Calculated properties

gas-phase oxidative-addition pathway from Rh(CH2CHCH2)(CO)2 + N2H4 to Rh(CH2CHCH2)(NH2)2(CO)2
functional: transition-state theory with Eckart tunneling on ωB97M-V//ωB97X-D3(BJ)
remark: this method missed its lab check on rates; spin-contaminated; may be far slower at low pressure
base-10 logarithm of the high-pressure-limit probability of reaction per collision at 100 °C: -34.4
base-10 logarithm of the high-pressure-limit probability of reaction per collision at 200 °C: -28.2
base-10 logarithm of the high-pressure-limit probability of reaction per collision at 300 °C: -24.2
base-10 logarithm of the high-pressure-limit probability of reaction per collision at 400 °C: -21.3